Computed values

At the DFT (LDA) level, Sr2ZrPdO6 [Fm-3m] shows a maximum phonon frequency at Γ (simulation cell) of 849.6 cm⁻¹. According to DFT (r2SCAN), Fr2Na3I3Cl2 [Cm] has a maximum phonon frequency at Γ (simulation cell) of 199.6 cm⁻¹ and an excess enthalpy over a mechanical mixture of C2/m Fr2Na3I5 and C2/m Fr2Na3Cl5 of 16.34 meV/atom. At the MACE-MPA-0 (machine-learned potential) level, SnGe4Se6 [C2/m] shows a maximum phonon frequency at Γ (simulation cell) of 191.8 cm⁻¹ and an excess enthalpy over a mechanical mixture of C2/m Sn5Se6 and C2/m Ge5Se6 of -3.657 meV/atom. At the GFN1-xTB (tight binding) level, Al3InNP3 [Cm] shows a maximum phonon frequency at Γ (simulation cell) of 469.9 cm⁻¹ and an excess enthalpy over a mechanical mixture of Cm In4NP3 and Cm Al4NP3 of -160.1 meV/atom. At the DFT (LDA) level, Mg2SO [Cmmm] shows a maximum phonon frequency at Γ (simulation cell) of 557.0 cm⁻¹ and an excess enthalpy over a mechanical mixture of P42/mnm MgS and P42/mnm MgO of 66.00 meV/atom. According to r2SCAN+D4, LuSeH [P-6m2] has a maximum phonon frequency at Γ (simulation cell) of 1115 cm⁻¹. At the SevenNet-0 (machine-learned potential) level, ZrVRu2 [P4/mmm] shows a maximum phonon frequency at Γ (simulation cell) of 212.5 cm⁻¹ and an excess enthalpy over a mechanical mixture of Pm-3m VRu and Pm-3m ZrRu of 91.23 meV/atom. According to hybrid DFT (HSE06), ordered Si0.75Ge0.25SSe [P1] has a maximum phonon frequency at Γ (simulation cell) of 534.5 cm⁻¹ and an excess enthalpy over a mechanical mixture of Cc GeSSe and Cc SiSSe of -1.563 meV/atom. According to DFT (r2SCAN), ordered HfGeSe0.25S0.75 [I4mm] has a maximum phonon frequency at Γ (simulation cell) of 297.7 cm⁻¹ and an excess enthalpy over a mechanical mixture of P4/nmm HfGeSe and P4/nmm HfGeS of 9.943 meV/atom. According to optB88-vdW, ordered PdSi0.5Ge0.5S3 [Cm] has a maximum phonon frequency at Γ (simulation cell) of 529.9 cm⁻¹ and an excess enthalpy over a mechanical mixture of C2/m PdGeS3 and C2/m PdSiS3 of 1.573 meV/atom. According to SevenNet-l3i5 (machine-learned potential), BaPtO3 [Cmcm] has a maximum phonon frequency at Γ (simulation cell) of 530.1 cm⁻¹. At the DFT (r2SCAN) level, MgCdHgTe3 [Imm2] shows a maximum phonon frequency at Γ (simulation cell) of 258.5 cm⁻¹. According to DFT (r2SCAN), BeCu2GeTe2Se2 [C2] has a maximum phonon frequency at Γ (simulation cell) of 455.2 cm⁻¹ and an excess enthalpy over a mechanical mixture of I-4 BeCu2GeTe4 and I-4 BeCu2GeSe4 of 25.64 meV/atom. At the hybrid DFT (HSE06) level, Al8P3As4Sb [Pm] shows a maximum phonon frequency at Γ (simulation cell) of 450.1 cm⁻¹. At the AM05 level, LaYV2O8 [I-4m2] shows a maximum phonon frequency at Γ (simulation cell) of 889.8 cm⁻¹. At the DFT (r2SCAN) level, SrNiIn3 [Fmm2] shows a maximum phonon frequency at Γ (simulation cell) of 216.4 cm⁻¹. According to DFT (r2SCAN), Na2LiInBrCl5 [P1] has a maximum phonon frequency at Γ (simulation cell) of 280.5 cm⁻¹ and an excess enthalpy over a mechanical mixture of R3 Na2LiInBr6 and R3 Na2LiInCl6 of 1.640 meV/atom. At the MACE-MPA-0 (machine-learned potential) level, Hf3Pd2 [I4/mmm] shows a maximum phonon frequency at Γ (simulation cell) of 161.8 cm⁻¹. At the vdW-DF level, fluorite-type BaBr2 shows a maximum phonon frequency at Γ (simulation cell) of 122.1 cm⁻¹. At the DFT-PBEsol level, TiO2 [Pa-3] (cell parameters taken from GeO2) shows a maximum phonon frequency at Γ (simulation cell) of 752.7 cm⁻¹. According to DFT-PBEsol, K2PdO2 [Immm] has a maximum phonon frequency at Γ (simulation cell) of 533.0 cm⁻¹. At the PET-OMat-S (machine-learned potential) level, LiCu2VSe2S2 [P2] shows a maximum phonon frequency at Γ (simulation cell) of 451.5 cm⁻¹ and an excess enthalpy over a mechanical mixture of P-42m LiCu2VSe4 and P-42m LiCu2VS4 of -3.586 meV/atom. At the DFT-PBEsol level, LiCuGa2S4 [I-42m] shows a maximum phonon frequency at Γ (simulation cell) of 423.9 cm⁻¹. At the PET-MAD-S 1.6+D3(BJ) (machine-learned potential) level, SrMgZn2H7F [Amm2] shows a maximum phonon frequency at Γ (simulation cell) of 1687 cm⁻¹.